First-principles data

Formula & Symmetry & Case & Method & RPBE adsorption energy of CO [eV] \\
\hline
ZrTaOs & P4/nmm & (001) surface & RPBE & -3.43 \\